DFT results

As1 Cd1 In1 Te1 [Pmn21, #31] was studied in r²SCAN+rVV10, where its formation enthalpy equals -0.4 eV/atom. W23Sn3Bi3 [Pma2] was studied in r²SCAN+rVV10, where its formation enthalpy equals 0.1 eV/atom. Measurements on GdAlO3 (Pnma) find a formation enthalpy of -1785 kJ/mol (perovskite, 298 K). Within r²SCAN, gadolinium aluminate perovskite [Pnma, #62] is found to have a formation enthalpy of -3.6 eV/atom. ordered PbSn0.5Ge0.5Te2 [Pm, #6] was studied in r²SCAN+rVV10, where its formation enthalpy equals -0.3 eV/atom. Within r²SCAN, ordered In0.2Ga0.8N [P3m1, #156] is found to have a formation enthalpy of -0.5 eV/atom. In the lab, FeP2 (Pnnm) shows a formation enthalpy of -46 kcal/mol (298 K). Within r²SCAN, marcasite-type iron diphosphide is found to have a formation enthalpy of -0.4 eV/atom. Within HSE06, silver tantalate [C2/c, #15] is found to have a formation enthalpy of -2.1 eV/atom. C5 Hf2 O4 Zr6 [C2/m, #12] was studied in r²SCAN, where its formation enthalpy equals -1.9 eV/atom. B22 Si4 Ti13 [Pmmm, #47] was studied in GGA-PBEsol, where its formation enthalpy equals -1.0 eV/atom. WMo7Re [C2/m] was studied in r²SCAN, where its formation enthalpy equals 0.0 eV/atom. Within r²SCAN, Cd4 Li8 S15 Sn4 [Pm, #6] is found to have a formation enthalpy of -1.0 eV/atom. Within r²SCAN, Ca2 Ga1 Lu3 O12 Si2 [I41/acd, #142] is found to have a formation enthalpy of -3.3 eV/atom.